Calculated properties

B2 N1 P1 in Ima2 by GGA-PBE -> average electron effective mass 0.38 m_e
tantalum(V) oxide (Ta₂O₅) in Cmmm, +1% biaxial strain in the (001) plane by rev-vdW-DF2 (remark: doubtful) -> average electron effective mass 0.41 m_e
La2 Lu1 O6 Y1 in P3m1, -1.5% biaxial strain in the (0001) plane by GGA-PBEsol (remark: doubtful) -> average electron effective mass 1.09 m_e
Al3 B1 N6 Y2 in Cm, at 6 GPa by r²SCAN -> average electron effective mass 1.30 m_e
zirconium orthosilicate (ZrSiO₄) in P4̄2₁m, at 2.5 GPa by r²SCAN (remark: doubtful) -> average electron effective mass 2.69 m_e
Al2 In1 N5 Sc2 in Immm, +3% uniaxial strain along [100] by GGA-PBE -> average electron effective mass 0.67 m_e
Li2 Nb1 O6 Ta1 in R3 by GGA-PBE (remark: doubtful) -> average electron effective mass 1.25 m_e
Al4HfTiO10 in Amm2 by LAK -> average electron effective mass 4.22 m_e
ZnCdGe2O6 in R3 by GGA-PBEsol -> average electron effective mass 0.19 m_e
cadmium indium telluride (CdIn₂Te₄) in I4̄, on the lattice of CdGa2Te4 by DFT-LDA -> average electron effective mass 0.09 m_e; vs lab value: unstrained CdIn2Te4 (I-4): electron mass 0.15 m_e (approximate, thermoelectric power)
Mg1 Pb1 S1 Se1 in Pmm2 by r²SCAN -> average electron effective mass 0.44 m_e
antimony sulfide iodide (SbSI) in Pnma by DFT-LDA -> average electron effective mass 0.31 m_e